Calculated properties

We ran r2SCAN+D3(BJ) on NbSn2S6 [R-3] and found that its density of states within about 0.2 eV of the Fermi level is 0.253 states/eV per atom.
When the (001) surface of SrCo4Ge6 [I-42m] (4.3 Å film) is calculated with r²SCAN, the surface energy is 1.4 J/m².
When the (11-20) face of NaRhSe2 [R-3m] (5.7 Å thick film) is calculated with PBEsol, the surface energy is 0.9 J/m².
When a neutral Pd-on-vanadium antisite in V2PdCu [P4/mmm] (32-atom simulation cell) is calculated with HSE06, the density of states within about 0.4 eV of the Fermi level is 0.621 states/eV per atom.
We ran HSE06 on the (010) face of SnGe4Si [Cm] (4.1 Å slab, dangling bonds saturated with H) and found that its electron affinity is 2.7 eV.
When a neutral Si interstitial in Co3Al3Si [R-3m] (28-atom simulation cell) is calculated with AM05 (remark: doubtful), the net spin moment of the cell is 0.001 μB.
When the (010) face of Ti2Ni2GeSi [Pmc21] (21.1 Å thick film) is calculated with vdW-DF-cx, the density of states within about 0.2 eV of the Fermi level is 0.541 states/eV per atom.
When P-site Ge in Ca4PBr5 [C2/m] (substituted fraction x = 1/4) is calculated with BEEF-vdW, the net spin moment of the cell is 1 μB and the largest spin moment on one atom is 0.258 μB.